{"compound": "Sc₃MgCu₈", "space_group": "#156", "method": "r2SCAN meta-GGA", "remark": "−0.63 eV on another face", "E_ads(Cl) − E_ads(OH) (r²SCAN) [eV]": -0.34}